First-principles data

formula	system	functional	remark	result
low-density amorphous InGaZnO4 (5.53 g/cm³)	metal atom (of those within 4 Å) whose 1s level changes most at an O vacancy (charge +2)	r2SCAN	such values missed their lab check; a learned potential made the glass; some sites include a lasting rearrangement of the glass	maximum absolute ⁷¹Ga quadrupolar coupling constant C_Q among 10 sites where that atom is Ga 64.4 MHz; ⁷¹Ga NMR C_Q magnitude spread (1σ, 10 sites where that atom is Ga) 18.1 MHz
non-crystalline In–Ga–Zn oxide with [In]:[Ga]:[Zn] = 1:2:1	metal with a share of the trapped electrons at interstitial H (charge -1; with two electrons trapped on metals)	r2SCAN	such values missed their lab check; a learned potential made the glass; some sites may ionize in a larger cell; most sites include a lasting rearrangement of the glass; most sites are probably less stable than at charge +1	average magnitude of C_Q(⁷¹Ga) over 8 such Ga sites 16.5 MHz; minimum absolute ⁷¹Ga quadrupolar coupling constant C_Q among 8 sites where that atom is Ga 8.0 MHz; maximum absolute ⁷¹Ga quadrupolar coupling constant C_Q among 8 sites where that atom is Ga 26.0 MHz; ⁷¹Ga NMR C_Q magnitude spread (1σ, 8 sites where that atom is Ga) 6.6 MHz